Simulation summary

Within r2SCAN, In3AlO6 (space group R-3) is found to have a crystallographic density D$_{x}$ of 6.56 g/cm3, an E$_{hull}$ (compound itself excluded from the hull) of 25 meV atom⁻¹ and a cohesive energy (E$_{coh}$) of 4.97 eV per atom.
CaAlGe$_{2}$ (space group P$\bar{3}$m1) was studied in r2SCAN, where its crystallographic density D$_{x}$ equals 4.00 g/cm3, its E$_{hull}$ (compound itself excluded from the hull) equals 14 meV atom⁻¹, its cohesive energy (E$_{coh}$) equals 3.86 eV per atom and its DOS at the Fermi level equals 0.07 per eV per atom.